Simulation summary

Formula  Space group  Case  Method  Remark  Result
InGaZnO4 (R3m) with Ge on 6.25% of the Ga sites (7.7×10²⁰ cm⁻³)  -  crystal with Ga and Zn in separate layers, periodic array of neutral dopants, at the undoped r2SCAN lattice, no spin-orbit coupling  LAK on r2SCAN geometries  the same calculation in HSE06 missed its lab check  conductivity effective mass along c (pristine host, rigid-band model, same electron density) 0.400 m₀; in-plane (⊥ c) electron optical mass for the rigid-band host at equal carrier concentration 0.391 m₀
clean silver (111) surface  -  ordered monolayer of the thiol C8H18S (R-SH → RS* + ½ H2, R = octyl), coverage 4.63 molecules nm⁻², 1 per surface cell  r2SCAN+rVV10 on rev-vdW-DF2 geometries  this kind of calculation missed its lab check; without the metal adatoms that real thiolates bind; such changes were mostly too negative  work function shift relative to the uncoated surface -0.48 eV
pristine Cu(111)  -  band of the C-C stretch of CH bonded to two C (mixed with the C-C stretch of CH bonded to two C and Cu; the 2nd highest in wavenumber of 3 such; one mode per cell) at the reacting site after the step aniline → NHPh* + H* (aniline dissociates at a bond to H), simulation cell of 0.9 nm²  r2SCAN+rVV10  such values missed their lab check in r2SCAN+rVV10; the product may have lower forms  harm. freq. 1360 1/cm; harmonic frequency ω of the deuterated analog (D for H) 1356 1/cm
amorphous SiO2 with 4.1 OH/nm²  -  reaction OH* + nPrCOOH → C4H7O2* + H2O (nPrCOOH = butanoic acid), supercell area of 1.45 nm²  ωB97M-V//r2SCAN+rVV10  r2SCAN+rVV10 missed its lab check on barriers; one patch of a glass that a learned potential made; the slab has a lower form  transition-state energy relative to the adsorbed state 1.17 eV; E_TS relative to the separated reactants -0.14 eV
reaction HBr* + O* → OH* + Br* on Si-terminated hexagonal MoSi2(10-11)  -  -  harmonic transition-state theory on rev-vdW-DF2  this method missed its lab check on barriers; the surface itself rearranges  log10(k_rev/s⁻¹) at 300 °C, per site at unit coverages 1.9
bare (110)-oriented surface of rutile-structured TiO2  -  C atom (in C3H9Si; bonded to 3 H and Si; C-Si 1.87 Å) of the adsorbed product of the step SiMe3(NMe2) → SiMe3* + NMe2*, adsorbed at a surface density of 0.87 × 10¹⁴ per cm²  r2SCAN on r2SCAN+rVV10 geometries  the product may have lower forms  initial-state Bader charge of C (no core hole) -0.73 e; final-state Bader charge of C, including the core-hole charge -1.38 e; Bader electron gain ΔN of the adsorbate in response to core ionization (overestimates the transferred charge) 0.10
Bi-doped m-ZrO2 (P21/c), 6.25 cat% Bi, with 1.56% compensating O vacancies  -  σ = 0, single SQS configuration, Zr30Bi2O63  r2SCAN+rVV10  not checked against measurements  B_VRH 152 GPa; Hill average of the shear modulus, μ_H 88 GPa
sinoite (N2OSi2)  -  As interstitial, each chemical potential set to the energy per atom of the pure element  r2SCAN with HSE06 band edges  a lower state may be missing; not checked against measurements  formation energy with the Fermi level at midgap 5.49 eV; equilibrium charge state for a mid-gap Fermi level 1 e
clean GaN(000-1)-2×2 with Ga adatoms  -  reaction Al(CH3)3(g) → Al(CH3)2* + CH3* (dissociative adsorption; Al(CH3)2 goes to the N rest atom and CH3 to the Ga adatom) at an adatom and the nearest rest atom (bare Ga and bare N), 1.05 nm² cell  r2SCAN+rVV10  this method missed its lab check on barriers; a barrierless path may exist  forward reaction barrier from the adsorbed state 0.01 eV; E_TS relative to separated reactants -2.86 eV; energy barrier of the reverse step 1.02 eV
amorphous Ga-Zn oxide (Ga:Zn = 1:5)  -  H atom (neighbours Zn at 1.82 Å (which has 4 O), Zn at 1.84 Å (4 O); nearest O at 2.49 and 2.49 Å) with the most spin in its sphere at interstitial H (charge 0; as H on metal; nearest metals Zn at 1.8 Å, Zn at 1.8 Å, Zn at 2.7 Å, Zn at 2.9 Å and Zn at 2.9 Å)  HSE06 on r2SCAN geometries  a learned potential made the glass; this form is never the stable one in HSE06  site-projected s spin magnetisation (PAW sphere) 0.219 electrons
one Ir adatom on unsupported graphene with a hexagonal hexavacancy, one whole carbon ring taken out  -  relaxed adsorbed position, 66 atoms per periodic cell of the sheet  r2SCAN+rVV10  -  work function on the adatom side of the sheet 4.89 eV
isolated neutral Si–Fe atom pair  -  lowest-lying state found, rV(r)/(Z_1Z_2) in atomic units  scalar-relativistic r2SCAN  not checked against measurements  V(r)/[Z₁Z₂e²/(4πε₀r)] at a separation of 0.2 Å 0.267; V(r)/[Z₁Z₂e²/(4πε₀r)] at a separation of 0.25 Å 0.214; V(r)/[Z₁Z₂e²/(4πε₀r)] at a separation of 0.3 Å 0.168; V(r)/[Z₁Z₂e²/(4πε₀r)] at a separation of 0.35 Å 0.132; V(r)/[Z₁Z₂e²/(4πε₀r)] at a separation of 0.4 Å 0.106; V(r)/[Z₁Z₂e²/(4πε₀r)] at a separation of 0.45 Å 0.0857
polar orthorhombic (Pca21) HfO2 with Ni on 9.38% of the cation sites and compensating vacancies on 4.69% of the O sites  -  stress-free, one quasi-random Hf29Ni3O61 cell  r2SCAN+rVV10  -  average Bader charge of Ni 1.30 e; average Bader charge of Hf 2.72 e; average Bader charge of O -1.36 e
pristine W(110)  -  reaction HfCp(NMe2)3 → C11H22HfN3* + H* (by C-H scission; HfCp(NMe2)3 = (cyclopentadienyl)tris(dimethylamido)hafnium) at a full inhibitor layer of trimethoxy(propyl)silane (bound by Si(nPr)(OMe)3 → SiC5H13O2* + CH2O* + ½ H2; 2.0 per nm²), 10 Pa gas pressure, 1.48 nm² cell  transition-state theory on optB88-vdW//r2SCAN+rVV10  not checked against measurements; a product has no bond to the surface, and might desorb; assumes that the H is carried off; the inhibitors move aside, over an unknown barrier; with estimated vibrations  log10 of the net rate per site in s⁻¹ at 150 °C, ignoring competing reactions -13.4; log10 of the net rate per site in s⁻¹ at 250 °C, ignoring competing reactions -12.2; log10 of the net rate per site in s⁻¹ at 350 °C, ignoring competing reactions -11.4
Al2Sc  Fd-3m  Sc on Al's site  r2SCAN + dilute-defect thermodynamics  not checked against measurements  effective defect formation energy in the stoichiometric compound at low temperature 1.59 eV
gas-phase ion-pair formation e⁻ + Ni(OMe)2 → Ni(OMe)⁻ + OCH3⁺ (rearranged) + e⁻  -  -  CCSD(T)//ωB97X-D3(BJ)  not checked against measurements; a ground state's spin is unsure; an electronic state is unsure  thermodynamic energy threshold E_thr at 0 K 9.92 eV